Task: estimate the SevenNet-l3i5 (machine-learned potential) result for Pt substituting for Pd (12-fold site) in Pd5AgSi (P4/mmm) (1 in 20).
Answer: substitution energy 0.27 eV

Task: estimate the r2SCAN+rVV10 result for the neutral Zr vacancy (14-fold site) in FeZr2Sc (P4mm) (32-atom cell).
Answer: density of states within about 0.4 eV of the Fermi energy 0.875 states/eV per atom

Task: estimate the r2SCAN meta-GGA result for a NiBaGe2(11-20) slab (R-3m) (14.2 Å film) (remark: doubtful).
Answer: density of states within about 0.2 eV of the Fermi energy 0.599 states/eV per atom

Q: What does GGA-PBEsol give for a Ca2Sr3Ba4(110) slab (C2/m) (12.5 Å film)?
A: The calculated electronic band gap is 0.00 eV.

Task: estimate the PET-OMAD-S (machine-learned potential) result for an In3Ir(110) slab (Pnma) (5.5 Å film).
Answer: surface energy γ 0.90 J m-2

Task: estimate the r2SCAN meta-GGA result for the neutral Te vacancy in Y4As3Te (Pmmm) (32-atom cell).
Answer: density of states within about 0.4 eV of the Fermi energy 0.259 states/eV per atom

Q: What does PET-MAD-S 1.6 (machine-learned potential) give for a SnMgP(10-11) slab (R-3m) (7.6 Å film)?
A: The surface energy γ is 0.67 J m-2.

Task: estimate the GGA-PBEsol result for a Fe-on-Mn substitution in hexagonal CoMnGe (P63/mmc) (8.33% Fe).
Answer: density of states within about 0.4 eV of the Fermi energy 0.806 states/eV per atom, spin polarization near the Fermi level -15.17 %, net spin magnetic moment per cell 34.05 Bohr magnetons and largest single-site spin moment (m_max) 2.654 Bohr magnetons

Q: What does r2SCAN meta-GGA give for InZn3ScO6 (R3m)?
A: The unit-cell parameter a is 3.357 Å and the c lattice constant is 41.91 Å.

Q: What does WC give for a Ba-on-Y substitution in wakefieldite (yttrium vanadate) (1 in 6) (remark: doubtful: the moment doesn't fit the electron count, so bands are partly filled on this k-mesh)?
A: The net spin magnetic moment per cell is 0.522 Bohr magnetons and the largest single-site spin moment (m_max) is 0.053 Bohr magnetons.

Q: What does r2SCAN meta-GGA give for a LaOH(11-20) slab (R-3m) (4.0 Å film)?
A: The ionization potential (IP) is 4.74 eV.

Task: estimate the r2SCAN+rVV10 result for NaKTeBr6 (P312).
Answer: volume per atom 34.9 Å³ per atom